The reaction Cl* + H* → HCl(g) (recombinative desorption) at the two atoms of the upper terrace's last dimer (Si-Cl and Ge-H) on otherwise clean Si(001)-2×1 with rebonded SB steps (4.73 nm² cell) was studied in rev-vdW-DF2//r²SCAN+rVV10 (remark: r2SCAN+rVV10 missed its lab check on barriers; a bare dimer is flat rather than buckled in some state; a structure isn't fully relaxed; no saddle was found; other bonds change too; the steps were kept buckled, though a level form with spins is lower in some methods), where its activation energy equals 2.07 eV.
The removal of one surface atom as H2O(g) on α-MoO$_3$(010) following HF adsorption on the bare surface to θ = 7.0 nm⁻² (1.29 nm² slab cell) was studied in r²SCAN+rVV10 (remark: not checked against measurements; a rebuilt layer, which a real surface needn't reach; an upper bound; the slab may be too thin), where its E$_{rem}$, lowest value among the sites found, any ligands sourced from the surface equals 0.92 eV.
V_O near an interface of ZrO$_2$/SiO$_2$/Si(001) (0.1 Å into amorphous ZrO$_2$ from interface 3 (the second SiO$_2$/ZrO$_2$ interface), site bonded to 1 Si + 2 Zr) was studied in DFT-HSE06 (remark: one site in one model; a lower structure may be missing; this method missed its lab check), where its effective correlation energy U_eff at charge state +1 equals -1.82 eV.
Within G0W0@ωB97X-D3(BJ)//ωB97X-D3(BJ), gaseous Ti(CH2Ph)Cl3 (name: (benzyl)trichlorotitanium) (remark: not checked against measurements) is found to have an IE of occupied level 7, numbered from the top with degenerate levels merged of 12.5 eV, an IE of occupied level 8, numbered from the top with degenerate levels merged of 12.6 eV, an IE of occupied level 9, numbered from the top with degenerate levels merged of 12.9 eV, an IE of occupied level 10, numbered from the top with degenerate levels merged of 13.3 eV, an IE of occupied level 11, numbered from the top with degenerate levels merged of 13.4 eV and an IE of occupied level 12, numbered from the top with degenerate levels merged of 14.1 eV.
SiH$_4$* → SiH$_3$* + H* on CoSi$_2$(111), Si-terminated, 3.4 acac nm⁻² precoverage (1.49 nm² cell, acac: acetylacetonate) was studied in harmonic transition-state theory on rev-vdW-DF2 (remark: this method missed its lab check on clean surfaces' barriers; the layer has a lower arrangement that the search missed; the surface itself rearranges; counts from the reactant's rearranged layer; the top may be too high, as its layer is in a higher form than the reactant's), where its log₁₀ of the reaction probability per gas-surface collision at 300 °C, without blocking by the layer equals -14.3.
Within HISS, H_i in a-In-Mg-O (In:Mg = 5:1) (remark: a learned potential made the glass; leaves out levels buried in the valence band) is found to have a site-to-site spread (SD) of the occupied H Kohn-Sham eigenvalue, charge state -1 of 0.23 eV.
Within ωB97M-V/C-PCM//B3LYP-D4, the aqueous cleavage of the In-O bond of [In(OH)3-OSi(OH)3]⁻ (a cluster model of a silicate of In) by HF with H3O⁺ (3 more waters included explicitly, 1 mol dm⁻³ etchant with its components already associated, metal first takes up the new ligand) (remark: this method missed its lab check; includes the metal's uptake of water; the metal may hold too few waters; forms with a further bridge, which can be much lower, were left out) is found to have a ΔG(separated reactants → reactant complex) at 25 °C of -124.3 kJ mol⁻¹ and a free energy of the In–F bond-forming transition state TS1 relative to the isolated reactants at 25 °C of -97.6 kJ mol⁻¹.
O_i near the Al$_2$O$_3$/4H-SiC(0001) interface (depth 5.0 Å into 4H-SiC measured from interface 2, the (000$\bar{1}$) C face of 4H-SiC facing Al$_2$O$_3$, 1 C and 2 Si bonding partners at charge +2, 3 Si at charge -2) was studied in HISS (remark: one site in one model; involves a charge that breaks a bond of the interface's own; the same calculation in HSE06 missed its lab check), where its effective correlation energy U_eff at charge state 0 equals 2.21 eV and its effective correlation energy U_eff at charge state -1 equals 0.85 eV.
A Zn atom (bonded to 4 O at 1.98 to 2.09 Å) in amorphous In-Zn oxide (In:Zn = 1:1) (defect-free, quenched sample 6) was studied in r²SCAN with semicore states (remark: such values missed their lab check; a learned potential made the glass), where its ⁶⁷Zn NMR quadrupolar coupling parameter C_Q equals 26.6 MHz.
Within DD-PBE0 on HSE06 geometries, the Si–Sn complex (Si$_{\mathrm{Hf}}$–Sn$_{\mathrm{Hf}}$) in baddeleyite-type HfO$_2$ (charge -1, spin 1/2, about C1 symmetry, nucleus: O with 2 Hf at 2.04 to 2.06 Å and 1 Sn at 2.16 Å, 2.16 Å from the atom with the most spin) (remark: this charge is never the stable one) is found to have an isotropic part of the ¹⁷O hyperfine tensor of -29.5 MHz, an axial component of the ¹⁷O hyperfine tensor, (A∥ − A$_{iso}$)/2 of -8.22 MHz, a ¹⁷O NQCC of 1.24 MHz and an atomic spin population (Voronoi partitioning) of 0.053 electrons.
Within LAK on r²SCAN geometries, a Ga atom (bonded to 3 O and 1 H; to 4 O without the defect; 1.79 Å from the defect) at an O vacancy holding two H (charge +2; as one H on metal and a hydroxyl; the missing O was bonded to 1 In and 2 Ga; nearest metals Ga at 1.8 Å, Ga at 1.9 Å, In at 2.5 Å, Ga at 3.2 Å and Ga at 3.6 Å) in amorphous In-Ga oxide (In:Ga = 1:5) (remark: such values missed their lab check; a learned potential made the glass) is found to have a C_Q (e²qQ/h) of ⁷¹Ga of 43.9 MHz.
The vacancy–H complex (V$_{\mathrm{O}}$–H$_{\mathrm{i}}$) in zircon-type HfSiO$_4$ (charge -1, atom: Si with 3 O at 1.68 to 1.71 Å, 1.4 Å from the defect) was studied in r²SCAN ΔSCF (remark: such values missed their lab check; the frozen core may make Si's shifts 10 to 20% too large), where its ΔBE(Si 2p) vs. defect-free bulk equals -1.88 eV, its initial-state term of ΔE$_B$(Si 2p) (defective minus perfect crystal) equals -1.10 eV and its core-hole screening component of the silicon 2p XPS chemical shift vs. the defect-free crystal equals -0.78 eV.
F in an interstitial position in 3C-SiC [F$\bar{4}$3m] (charge state +1) was studied in PBEsol (partly with r²SCAN force constants) + T-matrix (remark: not checked against measurements; the defect's scattering is probably a little low; a charged defect's resonance can depend on the cell's size; from a small supercell, whose images affect the defect strongly; rough, as an atom is too loosely held to be harmonic), where its lowest resonance frequency in phonon scattering from the phase shifts, including broad resonances equals 2.8 THz.
Within r²SCAN-D4//ωB97X-D3(BJ), the gas-phase dissociation LaCl3(CO) → LaCl2(CO) + Cl (remark: not checked against measurements) is found to have a BDE at 0 K of 4.69 eV.
Within r²SCAN on HSE06 geometries, Cr on Ga's site in zinc-blende GaP [F-43m] (charge -2, spin 5/2, about Td symmetry, nucleus: P with 4 Ga at 2.35 to 2.36 Å, 9.74 Å from the atom with the most spin, mean of 12 alike) is found to have an atomic spin population (Voronoi partitioning) of 0.003 electrons.
Al on Si's site next to Al on Si's site in alpha-quartz SiO2 [P3221] (in its lowest form at each charge) was studied in DD-r²SCAN (remark: the supercell may bias an open shell's anisotropy; not checked against measurements), where its algebraically smallest eigenvalue of P$_{ij}$, the elastic dipole tensor, in the -1 charge state with E$_F$ at the valence-band edge (positive if the crystal expands) equals 1.2 eV, its middle principal elastic dipole moment at charge -1, Fermi level at VBM (sign convention: positive expands the crystal) equals 4.1 eV and its maximum principal elastic dipole, charge -1, E$_F$ − E$_{VBM}$ = 0 (positive for expansion) equals 7.1 eV.
the reaction Si2H6* → 2 SiH3* on Si-terminated Mo3Si(110) precovered with 8.9 Si per nm² (1.35 nm² cell) was studied in optB88-vdW//rev-vdW-DF2 (remark: not checked against measurements), where its ΔE$_{rxn}$ (species adsorbed separately) equals -1.06 eV.
Within rev-vdW-DF2, the band of the symmetric W-C stretch of C bonded to O and three W (mixed with the skeletal bend at C bonded to O and three W; one mode per cell) at the reacting site after the step Ru(dmbd)(CO)3 → Ru(dmbd)(CO)2* + CO* (dmbd = 2,3-dimethylbutadiene) on bare (110)-oriented W (1.1 nm² per periodic cell) (remark: not checked against measurements; the product may have lower forms) is found to have an infrared band strength per cell for out-of-plane polarisation of 0.2 km/mol.
A Zn atom (bonded to 2 C, and to N of the surface) of intact adsorbed ZnEt2 on β-Si$_3$N$_4$ (10$\bar{1}$0) facet functionalized with NH$_2$ at 4.5/nm² and NH at 4.5/nm² (coverage = 0.76/nm2) was studied in r²SCAN+rVV10, where its shortest Zn–C bond length equals 1.98 Å, its d$_{max}$(Zn–C) equals 1.99 Å, its zinc–nitrogen bond distance to the surface equals 2.16 Å and its height above the topmost non-hydrogen atom of the adsorbate-free surface equals 0.7 Å.
CC(C)O adsorbed on Ir(100) was studied in r²SCAN+rVV10//rev-vdW-DF2 (remark: the same calculation in rev-vdW-DF2 missed its lab check), where its reaction energy to form it from the gases CH$_4$, H$_2$O and H$_2$ equals 4.93 eV.
the S_O defect near the amorphous Al$_2$O$_3$/1L MoS$_2$ interface (3-coordinated site (all Al) in amorphous Al$_2$O$_3$, 6.6 Å away from interface 1) was studied in HISS (remark: one site in one model; shallow levels aren't counted; includes a wider rearrangement of the stack), where its ground-state charge for an electron chemical potential at the VBM of monolayer MoS$_2$ equals 2 e and its charge state with the lowest formation energy for E$_F$ at the CBM of ML MoS$_2$ equals 0.00 e.
Within rev-vdW-DF2//r²SCAN+rVV10, the reaction Pb* + F* + H2(g) → PbH* + HF(g) at a top Pb atom (originally bonded to 7 F) on β-phase PbF$_2$(111) (1.35 nm² slab cell) (remark: not checked against measurements; may include a rearrangement of the surface) is found to have a ΔE of ligand uptake of 2.23 eV.
the breaking of the Sc-N bond in a cluster model of ScN, ScCl$_2$(H$_2$O)-NHSc(OH)$_2$(H$_2$O), by HF with H$_3$O⁺ participation in the aqueous phase (3 more waters included explicitly, 1 mol dm⁻³ etchant with its components already associated, metal first takes up the new ligand) was studied in ωB97M-V/C-PCM//B3LYP-D4 (remark: this method missed its lab check; a structure keeps a stray imaginary mode; rough, as its top isn't a saddle; the metal has fewer neighbors than in many solids, so may react far more easily than its film; the metal may hold too few waters; ωB97M-V's barriers on metals are below measured ones; forms with a further bridge, which can be much lower, were left out), where its largest free energy barrier at 25 °C measured from the reactants or any preceding minimum equals 78.0 kJ mol⁻¹ and its log10 of the pseudo-first-order Eyring rate constant per bond in s⁻¹ at 25 °C and 1 mol/L preassociated etchant equals -0.9.
O trapped at a vacancy of N in N1 Nb1 [P$\bar{6}$m2] (O coordination: 6 Nb + 2 N, incl. E$_f$ of the N vacancy, μ_O from O$_2$(g), μ_N from elemental N) was studied in PBEsol on rescaled r²SCAN geometries (remark: not checked against measurements), where its solution energy without ZPE correction equals -1.07 eV and its solution energy E$_{sol}$ with r²SCAN ZPE equals -1.04 eV.
Within DFT-r2SCAN, missing O atom with 2 Cl atoms added, near the boundary of amorphous SiO$_2$ on amorphous InGaZnO$_4$ (1.3 Å from interface 1 on the amorphous InGaZnO$_4$ side) (remark: one site in one model; the glass itself may hold the carrier; includes a wider rearrangement of the stack; its depth differs with its charge; the same calculation in HSE06 missed its lab check) is found to have an E(+2/0) − E$_V$, with E$_V$ of amorphous InGaZnO$_4$ of 0.71 eV.
A Zn atom (bonded to 4 O; 3.73 Å from the defect) at interstitial H (charge -1; as a hydroxyl; nearest metals Ga at 2.3 Å, Ga at 2.4 Å, In at 2.8 Å, In at 2.8 Å and Zn at 2.9 Å) in a-InGaZnO (In:Ga:Zn = 1:1:2) was studied in LAK on r²SCAN geometries (remark: such values missed their lab check; a learned potential made the glass; it may ionize in a larger cell; metals trap two of the electrons, and in HSE06 such forms are almost never as stable as charge +1; includes a lasting rearrangement of the glass), where its ⁶⁷Zn NMR quadrupolar coupling parameter C_Q equals -21.8 MHz.
N_O defect near the interface between amorphous Al$_2$O$_3$ and the amorphous InGaZnO$_4$ beneath it (0.4 Å from interface 2 in a-Al$_2$O$_3$, coordinated by 2 Al and 2 In) was studied in DFT-HSE06 (remark: one site in one model; this method missed its lab check), where its A$_{iso}$(14N) of the atom with the highest spin population, q = +4 equals 45.1 MHz.
splitting of SiH$_3$Cl* into SiH$_3$* and Cl* on Si-terminated RhSi(011) in the MnP structure type, indexed with b < a < c, precovered by 12.6 Si per square nanometre (slab cell with a surface area of 1.58 nm²) was studied in r²SCAN+rVV10//rev-vdW-DF2 (remark: the same calculation in rev-vdW-DF2 missed its lab check on clean surfaces' barriers; the search may have missed a lower arrangement of the layer), where its activation energy from the adsorbed reactant equals 0.47 eV and its E$_{TS}$ relative to the gas-phase reactant equals 0.10 eV.
Within DFT-r2SCAN, a Ga atom (with a share of the trapped electrons; neighbours O at 1.85, 1.85 and 1.91 Å; nearest metal Zn at 2.72 Å; 1.6 Å from the defect) at an O vacancy (charge 0; the missing O was bonded to 1 In, 1 Ga and 1 Zn; nearest metals Ga at 1.6 Å, In at 1.6 Å, Zn at 2.0 Å, In at 3.3 Å and Zn at 3.4 Å) in a-InGaZnO (In:Ga:Zn = 2:1:2) (remark: such values missed their lab check; a learned potential made the glass) is found to have a C_Q (e²qQ/h) of ⁷¹Ga of 10.3 MHz and a η (EFG) of 0.60.
Within DFT-r2SCAN, hydrogen interstitial defect in amorphous In-Ga-Zn oxide of metal composition In:Ga:Zn = 4:1:1 (remark: a learned potential made the glass; the activation energy is too high, to judge by measurements) is found to have a std. dev. over samples of the long-range hopping barrier from the deepest site, charge +1 of 0.20 eV.
In replacing Si in Ni3 Si1 [Pm$\bar{3}$m] (chemical potentials bounded by the elemental phases or spontaneous vacancy formation, competing compounds not considered) was studied in DFT-r2SCAN (remark: not checked against measurements), where its heat of solution of bulk indium at the Ni-rich limit equals 0.27 eV and its heat of solution of bulk indium at the Si-rich limit equals 2.01 eV.
Within r²SCAN with a full core hole, an O atom (neighbours Ga at 1.87 Å (which has 5 O), In at 2.13 Å (6 O), In at 2.20 Å (6 O), In at 2.31 Å (6 O)) in amorphous In-Ga-O with In:Ga = 1:1 (quenched, defect-free, sample ID 7, 1 eV broadening applied, energy calibrant: measured ZnO peak) (remark: such values missed their lab check; a learned potential made the glass) is found to have an E$_{onset}$ (O K-edge, σ = 0.25 Mb) of 532.16 eV, a spectral centroid E$_c$ of the oxygen K-edge absorption in the range 528 to 548 eV of 538.80 eV, a 1st peak energy in O K-XANES (of 4 peaks) of 533.8 eV, an energy of the 2nd of 4 peaks in the O K-edge XANES of 536.2 eV, an E$_{peak}$ (O K-edge absorption, peak 3 of 4) of 537.9 eV and a position of the 4th of 4 absorption peaks at the O K edge of 540.1 eV.